Task: estimate the r2SCAN meta-GGA result for tetragonal hafnium germanate (HfGeO4) (I41/amd, no. 141) (temperature: 300).
Answer: κL,c(300 K) from DFT (r2SCAN) + phonon BTE 14.38 W/m-K and ratio of lattice thermal conductivity to coefficient of linear thermal expansion at 300 K (r2SCAN) 4.70 MW/m

As measured, AlN (P63mc) has a thermal conductivity of 285 W/(m K) (300 K).
Task: estimate the r2SCAN meta-GGA result for wurtzite aluminum nitride (P63mc, no. 186) (temperature: 300, grain: 20).
Answer: κL,c(300 K) from DFT (r2SCAN) + phonon BTE 311.82 W/m-K

Task: estimate the r2SCAN meta-GGA result for rhombohedral dysprosium indate (DyInO3) (R-3, no. 148) (temperature: 300).
Answer: κL,c(300 K) from DFT (r2SCAN) + phonon BTE 9.31 W/m-K

Task: estimate the r2SCAN meta-GGA result for alpha-sodium aluminate (R-3m, no. 166) (temperature: 300, grain: 20).
Answer: κL,c(300 K) from DFT (r2SCAN) + phonon BTE 13.28 W/m-K

Task: estimate the r2SCAN+rVV10 result for orthorhombic ordered Cd0.5Zn0.5CN2 (I212121, no. 24) (temperature: 300).
Answer: κL,c(300 K) from DFT (r2SCAN) + phonon BTE 2.98 W/m-K

Task: estimate the r2SCAN meta-GGA result for triclinic Ti4O5N2 (P-1, no. 2) (temperature: 300).
Answer: κL,c(300 K) from DFT (r2SCAN) + phonon BTE 3.13 W/m-K

Task: estimate the r2SCAN+rVV10 result for monoclinic Cu2ZnGe5P8 (C2, no. 5) (temperature: 300).
Answer: κL,c(300 K) from DFT (r2SCAN) + phonon BTE 37.41 W/m-K and relative increase in κph at T = 300 K with all elements monoisotopic (r²SCAN including dispersion forces) 8.9 %

Q: What does r2SCAN meta-GGA give for tetragonal LiBe2GaTe4 (I-42m, no. 121) (temperature: 300)?
A: The κL,c(300 K) from DFT (r2SCAN) + phonon BTE is 14.38 W/m-K and the lattice thermal conductivity enhancement on isotopic purification at 300 K (r2SCAN) is 8.8 %.

Task: estimate the r2SCAN+rVV10 result for tetragonal AgGaSiTe4 (I-4, no. 82) (temperature: 300).
Answer: κL,c(300 K) from DFT (r2SCAN) + phonon BTE 2.93 W/m-K

Q: What does r2SCAN+rVV10 give for rhombohedral GaSiSe (R-3m, no. 166) (temperature: 300)?
A: The κL,c(300 K) from DFT (r2SCAN) + phonon BTE is 2.38 W/m-K.

Q: What does r2SCAN+rVV10 give for orthorhombic CsInSb2As2 (C2221, no. 20) (temperature: 300)?
A: The κL,c(300 K) from DFT (r2SCAN) + phonon BTE is 0.50 W/m-K.

Q: What does r2SCAN meta-GGA give for cubic Ca6CBi2 (Fm-3m, no. 225) (temperature: 300)?
A: The κL,c(300 K) from DFT (r2SCAN) + phonon BTE is 2.19 W/m-K.

Task: estimate the r2SCAN meta-GGA result for tetragonal Mg2AlSbN4 (I-4, no. 82) (temperature: 300).
Answer: κL,c(300 K) from DFT (r2SCAN) + phonon BTE 56.26 W/m-K

Q: What does r2SCAN meta-GGA give for MgHgAs8 (P21) (temperature: 300)?
A: The κL,c(300 K) from DFT (r2SCAN) + phonon BTE is 0.64 W/m-K.

Q: What does r2SCAN+rVV10 give for orthorhombic NaAlTe3 (Pnma, no. 62) (temperature: 300)?
A: The κL,c(300 K) from DFT (r2SCAN) + phonon BTE is 0.70 W/m-K.

Task: estimate the r2SCAN+rVV10 result for Cs2SnGeTe4 (P21/c) (temperature: 300).
Answer: κL,c(300 K) from DFT (r2SCAN) + phonon BTE 0.21 W/m-K